DFT results

formula  symmetry  method  mixing enthalpy with respect to I-42m Ti₃Pt₄Bi₄ and I-42m Ti₃Ni₄Bi₄ [meV per atom]
Ti₃Ni₂Pt₂Bi₄  C2, No. 5  HSE  10.19